{"compound": "CaMg2MnSe4", "space_group": "Fmmm", "system": "neutral Mg vacancy, 32-atom cell", "method": "MS0", "net spin moment of the cell [μB]": 2, "largest spin moment on one atom [μB]": 4.382}
{"compound": "CdIn2O4", "space_group": "I41/amd", "system": "Nb substituting for In, 1 in 8", "method": "PBEsol", "remark": "doubtful", "net spin moment of the cell [μB]": 0.157}
{"compound": "SnHfSe₄", "space_group": "#164", "system": "tin-site vanadium, 1 in 6", "method": "rev-vdW-DF2", "remark": "doubtful", "net spin moment of the cell [μB]": 0.123, "largest spin moment on one atom [μB]": 0.083}
{"compound": "AgCo₄Nb", "space_group": "#216", "system": "Nb_{Co}⁰ center, 24-atom cell", "method": "HSE06", "net spin moment of the cell [μB]": 20.04, "largest spin moment on one atom [μB]": 1.983}
{"compound": "Al₂Ga₄N₅P", "space_group": "#8", "system": "C_{P} center, 1 in 6", "method": "HSE06", "remark": "doubtful: the k-mesh, or the interpolation on it, may be too coarse", "net spin moment of the cell [μB]": 1, "largest spin moment on one atom [μB]": 0.163}
{"compound": "ordered InP₀.₅As₀.₂₅Sb₀.₂₅", "space_group": "#6", "system": "v_{P}⁰ center (site 4 of 4), 32-atom cell", "method": "HSE06", "remark": "doubtful", "net spin moment of the cell [μB]": 0.000, "largest spin moment on one atom [μB]": 0.000}
{"compound": "ordered ZnS₀.₂₅Te₀.₇₅", "space_group": "#156", "system": "Au_{Zn} center (site 4 of 4), 1 in 16", "method": "PBEsol", "remark": "doubtful: the moment doesn't fit the electron count, so bands are partly filled on this k-mesh", "net spin moment of the cell [μB]": 0.525, "largest spin moment on one atom [μB]": 0.075}
{"compound": "Cu2CdSiS4", "space_group": "Pmn21", "system": "Rh substituting for Cd, 1 in 4", "method": "WC", "net spin moment of the cell [μB]": 1, "largest spin moment on one atom [μB]": 0.567}